First-principles data

[PBE0-D3(BJ)//ωB97X-D3(BJ)] gas-phase dissociative electron attachment e⁻ + Ti(NH2)3(NMe2) → Ti(NH2)3 + NMe2⁻ (remark: not checked against measurements): thermochemical threshold energy at 0 K = 2.67 eV
[LAK on r2SCAN geometries] non-crystalline In–Ga–Zn oxide with [In]:[Ga]:[Zn] = 3:1:2, Ga atom (bonded to 4 O at 1.81 to 1.94 Å), quenched structure 6, no defects (remark: such values missed their lab check; a learned potential made the glass): quadrupole coupling C_Q of ⁷¹Ga = 17.3 MHz
[r2SCAN ΔSCF on r2SCAN+rVV10 geometries] surface-hydroxylated m-HfO₂(1̄11) (2.3 OH_t and 2.3 OH_br per nm²), F atom (bonded to Hf of the surface; accepting an H bond from O) of reacted NF3 (split into FN (on O) and 2 × F (on Hf)), adsorbate coverage of 0.76 per nm² (remark: not checked against measurements; other products may be lower): core-level F 1s binding-energy shift (relative to F bonded to N in gaseous NF3) = -6.18 eV, initial-state part of the F 1s shift (relative to F bonded to N in gaseous NF3) = -4.33 eV, final-state (screening) part of the F 1s shift (relative to F bonded to N in gaseous NF3) = -1.85 eV
[r2SCAN+rVV10] bare Cu(111), Cl atom (in C2H6ClSi; bonded to Si, and to Cu of the surface) of reacted SiMe2Cl2 (split into C2H6ClSi (on Cu) and Cl (on Cu)), coverage 1.14 per nm² (remark: other products may be lower): bond length Cl-Si = 2.18 Å, bond length Cl-Cu (to the surface) = 2.54 Å, height above the adsorbate-free surface's top heavy atom = 2.6 Å
[hybrid DFT (HSE06)] α-quartz SiO₂, Pᵢ (remark: this charge state isn't settled): distance from the P atom to its nearest neighbour, O (charge +3) = 1.52 Å, distance from the P atom to its nearest neighbour, O (charge +2) = 1.56 Å, distance from the P atom to its nearest neighbour, O (charge +1) = 1.60 Å, distance from the P atom to its nearest neighbour, O (charge 0) = 1.65 Å, distance from the P atom to its nearest neighbour, O (charge -1) = 1.65 Å, distance from the P atom to its nearest neighbour, Si (charge -3) = 2.29 Å
[RPBE] Au (Fm3̄m, No. 225), impurity-diffusion jump of one zinc atom into a neighboring gold vacancy, jump distance 2.92 Å, fractional displacement (0, 0.5, 0.5) (remark: not checked against measurements): energy barrier = 0.21 eV
[DFT (r2SCAN)] a-In-Ga-O (cation ratio In:Ga = 1:5), In atom (bonded to 5 O; 3.91 Å from the defect) at an O vacancy (charge 0; the missing O was bonded to 3 Ga; nearest metals Ga at 1.4 Å, Ga at 1.5 Å, Ga at 2.3 Å, Ga at 2.7 Å and Ga at 3.4 Å) (remark: such values missed their lab check, which had only other elements; a learned potential made the glass; includes a lasting rearrangement of the glass): quadrupole coupling C_Q of ¹¹⁵In = -307 MHz, field-gradient asymmetry η = 0.66
[HSE06 ΔSCF on r2SCAN geometries] a-InGaZnO₄ (low density, 5.24 g/cc), Zn atom (neighbours O at 1.87, 1.96 and 2.06 Å; H at 1.65 Å; nearest metal Ga at 2.76 Å; 1.65 Å from the defect) at an O vacancy holding one H (charge +1; as H on metal; the missing O was bonded to 2 In and 2 Zn; nearest metals Zn at 1.7 Å, In at 2.3 Å, Zn at 2.4 Å, In at 2.8 Å and Zn at 4.3 Å) (remark: not checked against measurements; a learned potential made the glass; includes a lasting rearrangement of the glass; without the cell's charged background, about 0.2 eV higher per unit of positive charge): core-level Zn 2p binding-energy shift (relative to its element's mean in the defect-free film) = 0.45 eV
[CCSD(T)//ωB97X-D3(BJ)] gas-phase dissociative ionization e⁻ + SiMe(vinyl) → Si(vinyl) + CH3⁺ + 2 e⁻ (remark: not checked against measurements): thermochemical threshold energy at 0 K = 12.96 eV
[binary-encounter-Bethe (BEB) theory on Hartree-Fock orbitals with an ωB97M-V threshold] gaseous Mo(CO)2(PH3), name: dicarbonyl(phosphine)molybdenum (remark: not checked against measurements; Hartree-Fock's electronic state may differ from DFT's): total electron-impact ionization cross section at 50 eV = 16.3 Å², total electron-impact ionization cross section at 70 eV = 17.0 Å², total electron-impact ionization cross section at 100 eV = 16.5 Å², total electron-impact ionization cross section at 200 eV = 13.2 Å², total electron-impact ionization cross section at 500 eV = 7.80 Å², total electron-impact ionization cross section at 1000 eV = 4.74 Å²
[rev-vdW-DF2] solid Cu(C5H7O2)2, molecular solid, space group: P21/c, formula units per primitive cell: 2 (remark: this method missed its lab check on differences between like compounds; this functional's sublimation energies depend on the pseudopotentials): static sublimation energy (no vibrations) = 129.0 kJ/mol, sublimation enthalpy at 298 K = 124.7 kJ/mol, energy to separate the crystal into unrelaxed molecules = 136.7 kJ/mol, energy change of a free molecule on relaxing from its shape in the crystal = -7.6 kJ/mol
[r2SCAN+rVV10] a free-standing (101) film of 8 cation layers cut from polar orthorhombic (Pca21) ZrO2, polar axis c, with 1 NH3 taken up on each face per 37 Å² cell (remark: not checked against measurements; it may have no barrier to the lower form; only metastable): polar displacement in the film's middle as a share of the bulk's (along the bulk's direction) = 31 %, polar displacement of the cations relative to the anions in the film's middle (in-plane magnitude) = 0.091 Å, polar displacement of the cations relative to the anions in the film's middle (toward the positive face) = 0.037 Å
[r2SCAN+rVV10] (La, Al) co-substituted perovskite SrTiO₃ (6 La on Sr sites and 6 Al on Ti sites per 8 formula units), one quasi-random cell, stress-free, space group Ama2 (remark: not checked against measurements): mean bond length of Sr = 2.705 Å, shortest bond of Sr = 2.570 Å, effective coordination number of Sr = 11.3, largest displacement of Sr from its ideal site = 0.07 Å, mean bond length of La = 2.644 Å, shortest bond of La = 2.493 Å
[HISS] F-decorated O vacancy near the interface of amorphous HfO₂ on amorphous InGaZnO₄, z = 1.1 Å into amorphous HfO₂, with z = 0 at interface 1 (remark: one site in one model; a nearby site is lower; a lower state of another sort isn't counted; a lower structure may be missing; includes a wider rearrangement of the stack; not checked against measurements): binding energy (positive if bound) relative to a free F atom (Fermi level at the VBM of amorphous InGaZnO4) = 3.94 eV, binding energy (positive if bound) relative to a free F atom (Fermi level at mid-gap of amorphous InGaZnO4) = 5.72 eV, binding energy (positive if bound) relative to a free F atom (Fermi level at the CBM of amorphous InGaZnO4) = 7.50 eV
[LC-ωPBE-D3(BJ)/SMD//B3LYP-D4 with no outer waters and a literature proton hydration energy] aqueous equilibrium C2H5O7P2³⁻ ⇌ C2H4O7P2⁴⁻ + H⁺, ligand, in any protonation state: 1-hydroxyethane-1,1-diphosphonate (remark: the same calculation in ωB97M-V/SMD missed its lab check; the method's mean absolute error on like measurements is 3.8 log units): pKa at 25 °C = 21.9
[RPBE//rev-vdW-DF2] adsorbed TaI on Si-terminated TaSi₂(101̄2) (remark: the same calculation in rev-vdW-DF2 missed its lab check): formation energy (against Ta(s), HI(g) and H2(g)) = -1.62 eV